With HSE06 (relaxed in HSE06), we obtain for a-InGaZnO4:O_i (at a site where it rests at charge 0 as a peroxide ion, with O bonded to Zn at 1.97 Å, Zn at 2.02 Å, In at 2.52 Å, and O bonded to Ga at 1.92 Å, In at 2.23 Å) (remark: a learned potential made the glass; not checked against measurements, and a related check on crystals missed; one site in one model; a lower form of another sort isn't counted) a (1-/0) defect level below the bottom of the conduction band of 0.33 eV, a (2-/1-) defect level below the bottom of the conduction band of 1.32 eV, a (1-/0) defect level above the top of the valence band of 2.20 eV and a (2-/1-) defect level above the top of the valence band of 1.20 eV.